Calculated properties

HgAlTeI (P3m1) by r2SCAN meta-GGA => harmonic average of the effective mass of holes over crystal directions 0.870 m₀